Calculated properties

| formula | symmetry | case | method | remark | D0,c(Ti), net-transport diffusivity, not tracer [cm²/s] |
|---|---|---|---|---|---|
| titanium monosilicide | Pnma, no. 62 | stoichiometric crystal | r²SCAN + transition-state theory with r²SCAN vibrations | this method missed its lab check on diffusion in compounds; leaves out a mechanism that could be faster; a lower path may exist | 9 |